First-principles data

We ran r2SCAN on Sc2Ge2S5 (P-3m1) (remark: doubtful: it includes the strain energy of another functional's geometry) and found that its E_f is -1.3 eV per atom.

When Pt6AgZn (P4/mmm) (+1% uniaxial strain along [100]) is calculated with PET-OMAD-S (machine-learned potential), the energy relative to the unstrained structure is 0.530 meV atom⁻¹ and the uniaxial stress σ (positive in tension) is 1.146 GPa.

When ScInBi2O6 (R3) (+4.5% shear strain between [0001] and [11-20]) is calculated with PBE (remark: doubtful), the electron band mass is 0.81 m0.

We ran PBE on SrPbZr2O6 (Pmm2) (-3.6% uniaxial strain along [010], other dimensions held) and found that its energy relative to the unstrained structure is 15.89 meV atom⁻¹ and its uniaxial stress σ (positive in tension) is -9.415 GPa.

When Mg2Pd (P6222) is calculated with PET-OMat-S (machine-learned potential) (remark: without LO-TO splitting), the highest optical phonon frequency at Γ is 276 1/cm.

We ran PBEsol on GeSiO4 (P-421m) and found that its E_f is -2.3 eV per atom.

We ran PET-MAD-S 1.6 (machine-learned potential) on HfVSi2 (Pmmm) and found that its G_VRH is 59.13 GPa, its Hill-averaged Young's modulus is 155.1 GPa, its Poisson's ratio from the Hill-averaged bulk and shear moduli is 0.311, its longitudinal sound speed in the polycrystalline material is 5.251 km s⁻¹, its polycrystalline shear wave velocity is 2.748 km s⁻¹ and its θD^el is 369.9 K.

When Ti3WSi8 (Amm2) is calculated with PET-OMAD-S (machine-learned potential) (remark: without LO-TO splitting), the highest optical phonon frequency at Γ is 456 1/cm.

We ran PBE on LiBiO3 (R-3) (on the lattice of LiNbO3) and found that its static dielectric constant ε0 is 12.

We ran HSE06@PBE on InAlP2 (Ima2) and found that its theoretical Eg is 2.2 eV. Measurements on Al0.5In0.5P (alloy, F-43m) find a smallest direct gap of 2.61 eV (film, 6e+17 carriers per cm³, p-type cladding layer in laser structure, photoreflectance).

We ran PET-OMat-S (machine-learned potential) on BeCdHgSe3 (P3m1) and found that its E_f is -0.4 eV per atom.

We ran PBE on GeSiCSn (Pmm2) and found that its average volume per atom is 19 Å³/atom.

When ThTc2Si2 (I4/mmm) (+1.6% biaxial strain in the (001) plane) is calculated with PBEsol (remark: without LO-TO splitting), the highest optical phonon frequency at Γ is 387 1/cm.

We ran HSEsol on a sheet of CuCl2 (+0.5% biaxial strain in its plane) and found that its magnetic moment per atom is 0.3 μ_B/atom.

When AlCu (P4/mmm) (+2% biaxial strain in the (110) plane, other dimensions held) is calculated with r2SCAN, the near-Fermi-level density of states (DOS, window half-width ≈ 0.2 eV) is 0.298 states/eV per atom, the mean magnitude of the group velocity on the Fermi surface is 9.604 10⁵ m/s, the energy relative to the unstrained structure is 9.999 meV atom⁻¹ and the average in-plane stress (σxx + σyy)/2 (tensile > 0) is 5.807 GPa.

When griceite (LiF) is calculated with HSE06@PBE, the theoretical Eg is 11.0 eV. Experiment gives it a band gap of 13.6 eV (NaCl structure).